Computed values

Calculations on a-Zn0.46Ga0.34Hf0.2O1.37 with r2SCAN with HSE06's shift (remark: a learned potential made the glass) yield a refractive index n at λ = 633 nm of 1.957.